DFT results

At the rev-vdW-DF2 level, Sn₂TiTe₂Se₄ (C2/m) (-2% equibiaxial strain in (001)) (remark: doubtful: it relaxed to a cell whose proportions differ from the given one's by over 8%) shows an electronic DOS in a window of about ±0.2 eV centered on the Fermi energy of 0.628 states/eV per atom, a strain energy of 3.655 meV/atom and an average in-plane stress (σxx + σyy)/2 (tensile > 0) of -1.187 GPa.
At the LDA level, NbPt₅Zn₂ (I4/mmm) shows an electronic DOS in a window of about ±0.2 eV centered on the Fermi energy of 0.415 states/eV per atom.
According to r2SCAN+rVV10, RuCu₂O₅ (I4mm) has an electronic DOS in a window of about ±0.2 eV centered on the Fermi energy of 0.225 states/eV per atom.
At the r2SCAN level, TiSiGe (Amm2) (-1.5% equibiaxial strain in (010)) shows an electronic DOS in a window of about ±0.2 eV centered on the Fermi energy of 0.246 states/eV per atom, a strain energy of 5.477 meV/atom and an average in-plane stress (σxx + σyy)/2 (tensile > 0) of -3.919 GPa.